DFT results

crystal, symmetry, case, theory, remark, result
Pt3Au2, P-3m1, -, PET-OMAD-S (machine-learned potential), without LO-TO splitting, highest zone-center phonon frequency 164 cm-1
WTi4, C2/m, -, OFR2, doubtful: it includes the strain energy of another functional's geometry, formation energy 0.02 eV/atom
KNaCa2Cl2Br4, Amm2, -, WC, doubtful: it includes the strain energy of another functional's geometry, energy of mixing from KCaClBr2 and NaCaClBr2 in the Cmcm structure 2.291 meV/atom
TaV4W, F-43m, -, PBEsol, -, bulk modulus 234 GPa
HfSn3S7Se, P3m1, -, rVV10, -, volume 23.8 Å³/atom
Sc4GaN5, C2/m, -, PBEsol, -, theoretical smallest direct gap 1.222 eV
TiCoGe, P-62m, -1.2% uniaxial strain along [11-20], PBEsol, -, net magnetic moment 0.02 μB/atom
In2CF2, P-3m1, -, PBEsol, -, volume 13.1 Å³/atom